{"formula": "Bi₄CdSe₇ (bismuth cadmium selenide)", "sg": "P3̄m1", "xc": "r2SCAN+rVV10", "formation enthalpy [eV/atom]": -0.5}
{"formula": "intermetallic La₂Pd₂Al", "sg": "Immm", "xc": "r²SCAN", "formation enthalpy [eV/atom]": -0.8}
{"formula": "Sc10Ga3Sb3", "sg": "P-62m", "xc": "GGA-PBEsol", "formation enthalpy [eV/atom]": -0.8}
{"formula": "Bi₂SnS₄ (bismuth tin sulfide)", "sg": "R3̄m", "xc": "rev-vdW-DF2", "formation enthalpy [eV/atom]": -0.4}